Simulation summary

A (001) thin film of La₃Pt₃P₂ (≈8-Å-thick layer with the outermost Pt substituted by Pd, indices in the ordered crystal's lattice basis) was studied in rMS-RPBEl, where its work function equals 3.26 eV.

Within HSE06 hybrid DFT, a Fe substitutional on Rh (site 1 of 3) in Sc₂Ir₃Rh₃B₄ in P2/m, no. 10 (1-in-6 replacement) is found to have a density of states within about 0.4 eV of the Fermi level of 0.198 states/eV per atom, a spin polarisation near the Fermi level of -0.05 %, a net spin moment of the cell of 1.355 μB and a largest spin moment on one atom of 2.037 μB.

Within DFT-LDA, a Se substitutional on Be in beryllia (BeO) in P4₂/mnm, no. 136 (1-in-16 replacement) (remark: doubtful: it includes the strain energy of another functional's geometry) is found to have a substitution energy of 9.88 eV.

Zr₂Nb₂C₃ in C2/m, no. 12 was studied in MS-PBEl (remark: doubtful: it includes the strain energy of another functional's geometry), where its formation energy equals -0.78 eV per atom.

ScInS₃ in Cc, no. 9 was studied in DFT-LDA, where its theoretical widest gap near the Fermi level equals 1.470 eV and its theoretical gap between filled and empty levels equals 1.470 eV.

Within r2SCAN meta-GGA, Y substituting for Ti (12-fold site) in Ti5Se4 in I4/m (1 in 15) is found to have a lattice constant a of 9.812 Å, a lattice constant c of 3.512 Å, a mean distance from the doped site to its 12 nearest neighbours of 2.916 Å and a change in volume per atom of 3.233 %.

antifluorite potassium hexabromorhenate(IV) in Fm3̄m, no. 225 was studied in r2SCAN meta-GGA (remark: not the ground state), where its bulk modulus equals 16 GPa.

Within HSE12, the (112̄0) surface of HgSnS in P3m1, no. 156 (3.9-Å-thick slab) (remark: doubtful: it includes the strain energy of another functional's geometry) is found to have a surface energy of 0.13 J/m².

The (001) surface of CsTiTe2 in C2/c (8.8 Å film) was studied in HSE06 hybrid DFT, where its ionization potential equals 5.20 eV.

A neutral vacant Zr site in ZrV₃Mo₂N₆ in P3m1, no. 156 (periodic cell with 48 atoms) was studied in HSE06 hybrid DFT, where its density of states within about 0.4 eV of the Fermi level equals 0.411 states/eV per atom.

A Ba substitutional on K in elpasolite K₂LiAlH₆ (1-in-8 replacement) was studied in HSE06 hybrid DFT, where its theoretical widest gap near the Fermi level equals 3.308 eV and its theoretical gap between filled and empty levels equals 0.000 eV.

Within r2SCAN-L, a neutral Pd antisite on the Hf site in Hf₂Pt₉Pd in P4/mmm, no. 123 (periodic cell with 24 atoms) (remark: doubtful) is found to have a density of states within about 0.4 eV of the Fermi level of 0.988 states/eV per atom.

The (101) surface of BeAg2I4 in I-42m (11.2 Å film) was studied in HISS (remark: doubtful: it includes the strain energy of another functional's geometry), where its surface energy equals 0.08 J/m².

The (110) surface of W₃GeSi₅ in I4mm, no. 107 (9.1-Å-thick slab) was studied in HISS, where its theoretical band gap equals 0.00 eV.

Within HSEsol, AgNCO in P2₁/m, no. 11 is found to have a theoretical widest gap near the Fermi level of 3.324 eV and a theoretical gap between filled and empty levels of 3.324 eV.

CoIrPt₂Si₂ in P4̄m2, no. 115 was studied in PBEsol+DMFT, where its theoretical band gap equals 0.00 eV.